K2TlTaSe4 in I-42m, lattice parameters set to Rb2TlTaSe4 values by PBEsol (remark: without LO-TO splitting) → maximum zone-center phonon frequency (no LO-TO splitting) 268 cm-1
BaZnGe in P63/mmc, (0001) plane strained biaxially by +2.4% by MACE-MPA-0 (machine-learned potential) (remark: without LO-TO splitting) → maximum zone-center phonon frequency (no LO-TO splitting) 143 cm-1
BaBeGeO4 in Cm by r2SCAN (remark: without LO-TO splitting) → maximum zone-center phonon frequency (no LO-TO splitting) 886 cm-1
BaMgPd2Cd2 in P-3m1 by PET-OMAD-S (machine-learned potential) (remark: without LO-TO splitting) → maximum zone-center phonon frequency (no LO-TO splitting) 196 cm-1
CuAl in Pm-3m, +2.4% biaxial strain in (001), no Poisson relaxation by BEEF-vdW (remark: without LO-TO splitting) → maximum zone-center phonon frequency (no LO-TO splitting) 217 cm-1
B2 rhodium aluminide in Pm-3m, +1% [110] uniaxial strain by HSE06 (remark: without LO-TO splitting) → maximum zone-center phonon frequency (no LO-TO splitting) 291 cm-1
ordered Cd2PbSe1.5S0.5Te in C2 by r2SCAN (remark: without LO-TO splitting) → maximum zone-center phonon frequency (no LO-TO splitting) 249 cm-1
Sc3RhZn2 in P4/mmm, on the lattice of Y3RhZn2 by HSE06 (remark: without LO-TO splitting) → maximum zone-center phonon frequency (no LO-TO splitting) 205 cm-1